Computed values

formula	space group	functional	result
AlGe2AsO8	Cmmm, no. 65	r²SCAN	calculated least direct gap 2.37 eV
Zn2GaO3F	P4_1, no. 76	HSE06	calculated least direct gap 3.58 eV
Ca3Al2P4	C2/c, no. 15	HSE06	calculated least direct gap 1.92 eV
TiAl8C7	R-3m, no. 166	HSE06	calculated least direct gap 0.84 eV
Ba6Sn5O16	I4/mmm	HSE06	calculated least direct gap 3.08 eV; calculated band gap with spin-orbit coupling 2.79 eV
Li3InN2	Ia-3	HSE06	calculated least direct gap 2.28 eV
Cu2Ni3O2(TeO3)2	R-3m, no. 166	r2SCAN+U	calculated least direct gap 2.05 eV
MgSnP2	Pna2_1, no. 33	HSE06	calculated least direct gap 2.21 eV; calculated band gap with spin-orbit coupling 2.20 eV; density 3.41 g/cm³; energy above competing phases -2 meV/atom